Simulation summary

Q: What does r2SCAN give for Y3ScO6 (Ia-3)?
A: The ε_∞ is 3.89, the vibrational part of the static dielectric constant is 10.6, the refraction index is 1.97, the refractive index anisotropy (Δn) is 0.000, the reflectivity below the band gap is 0.107 and the electronic polarizability volume is 16.6 Å³ per formula unit.

Task: estimate the r2SCAN and r2SCAN+rVV10 result for BaSr3S4 (Cmmm).
Answer: ε_∞ 4.34, vibrational part of the static dielectric constant 6.67, refraction index 2.08, refractive index anisotropy (Δn) 0.002, reflectivity below the band gap 0.124 and electronic polarizability volume 28.8 Å³ per formula unit

Q: What does r2SCAN give for orthorhombic ZnDy2S4 (Pnma, No. 62)?
A: The ε_∞ is 5.52, the vibrational part of the static dielectric constant is 8.10, the refraction index is 2.35, the refractive index anisotropy (Δn) is 0.015, the reflectivity below the band gap is 0.162 and the electronic polarizability volume is 24.0 Å³ per formula unit.

Q: What does r2SCAN give for hexagonal BeF2 (P6222, No. 180) (remark: has imaginary modes)?
A: The ε_∞ is 1.71, the refraction index is 1.31, the refractive index anisotropy (Δn) is 0.002, the reflectivity below the band gap is 0.018, the electronic polarizability volume is 1.67 Å³ per formula unit and the ω_LO,max is 987 1/cm.
In experiments on BeF2 (amorphous), the refractive index is 1.275 (at 589 nm).